According to GGA-PBEsol, lithium magnesium tin selenide (Li₂MgSnSe₄) in Pc has an enthalpy of formation of -0.92 eV atom⁻¹. According to SG4, Sc8P4Se3S in Fmm2 (remark: doubtful: it includes the strain energy of another functional's geometry) has an enthalpy of formation of -1.69 eV atom⁻¹. According to HSE, vanadium tin oxide (VSnO₄) in I4₁md (remark: doubtful: it includes the strain energy of another functional's geometry) has an enthalpy of formation of -2.09 eV atom⁻¹. According to HSE, vanadium molybdenum silicide (VMoSi) in P-62m (remark: doubtful: it includes the strain energy of another functional's geometry) has an enthalpy of formation of -0.46 eV atom⁻¹.